DFT results

r2SCAN+rVV10 predicts that I41/amd ScVO4(101) on P-4m2 AlInP2(112) [zincblende (110)] has a work of separation per unit area of 0.73 J/m^2, a shortest interatomic distance across the interface of 1.85 Å and an interface dipole barrier of -1.10 eV.
r2SCAN+rVV10 gives Ni₅Ge₃(100) grown on NdSb(100) a work of separation per unit area of 2.25 J/m^2, a shortest interatomic distance across the interface of 2.45 Å and a contact potential difference Φ(film) − Φ(substrate) of 0.85 eV.
r2SCAN+rVV10 predicts that Ni₃Se₂(101̄1) grown on ZrTe₃(001) has a work of separation per unit area of 0.54 J/m^2, a shortest interatomic distance across the interface of 2.61 Å and a contact potential difference Φ(film) − Φ(substrate) of -0.22 eV.
r2SCAN+rVV10 gives Pnma PtSi(100) on P4/mmm SrNb4O6(001) a work of separation per unit area of 1.62 J/m^2, a shortest interatomic distance across the interface of 1.72 Å and a contact potential difference Φ(film) − Φ(substrate) of 3.61 eV.
r2SCAN+rVV10 gives Fm-3m HfO2(110) on Amm2 BaTiO3(010) a work of separation per unit area of 1.96 J/m^2, a shortest interatomic distance across the interface of 1.92 Å and an interface dipole barrier of 0.75 eV.
r2SCAN+rVV10 gives Ni₃B(011) grown on ferroelectric orthorhombic ZrO₂(100) (remark: this method failed a lab check: work of separation) a work of separation per unit area of 1.59 J/m^2.
r2SCAN+rVV10 predicts that Cs₂HgO₂(001) grown on Ge₄As₂Te₇(0001) has a work of separation per unit area of 0.24 J/m^2, a shortest interatomic distance across the interface of 3.83 Å and an interface dipole barrier of -1.71 eV.
r2SCAN+rVV10 gives AlP(110) grown on AgAlS₂(110), fit 2 a work of separation per unit interface area of 0.86 J/m^2, a shortest interatomic distance across the interface of 2.28 Å and an interface dipole potential step of -0.40 eV.
r2SCAN+rVV10 gives Ru(0001) on Si2N2O(010) (sinoite structure) (remark: this method failed its lab check) an interface separation energy of 2.61 J/m^2, an interfacial work of adhesion (bounded above by 2γ of the metal) of 2.61 J/m^2 and a Young contact angle θY of 101 deg.
r2SCAN+rVV10 gives HfRu(110) grown on GaAs(110) (remark: this method failed a lab check: work of separation) a work of separation per unit area of 2.72 J/m^2.
r2SCAN+rVV10 predicts that Ta₂Ni(110) grown on cubic GeTe(111) (remark: this method failed a lab check: work of separation) has a work of separation per unit area of 3.28 J/m^2.
r2SCAN+rVV10 gives the interface between Li(110) and TaN-ended Ta₂N(112̄1) an interface separation energy of 2.22 J/m^2, an interfacial work of adhesion (bounded above by 2γ of the metal) of 1.10 J/m^2, a Young contact angle θY of 0 deg and an equilibrium interfacial distance d0 of 2.13 Å.
r2SCAN+rVV10 predicts that Ca₂Ge(011) grown on AlSb(110) has a work of separation per unit area of 1.49 J/m^2, a shortest interatomic distance across the interface of 2.55 Å and an interface dipole barrier of -2.16 eV.
r2SCAN+rVV10 predicts that Ni(111) on Nb2O5(100) (B-type pentoxide structure) (remark: this method failed a lab check: a work of adhesion's change between two substrates) has an interface separation energy of 1.21 J/m^2, an interfacial work of adhesion (bounded above by 2γ of the metal) of 1.21 J/m^2 and a Young contact angle θY of 121 deg.
r2SCAN+rVV10 predicts that VH₂(111) grown on Bi₂TeO₆(111) (remark: this method failed a lab check: work of separation) has a work of separation per unit area of 1.52 J/m^2.
r2SCAN+rVV10 predicts that Ba(110) on ZrN(001) (rock salt structure) has an interface separation energy of 0.88 J/m^2, an interfacial work of adhesion (bounded above by 2γ of the metal) of 0.80 J/m^2, a Young contact angle θY of 0 deg and an equilibrium interfacial distance d0 of 2.98 Å.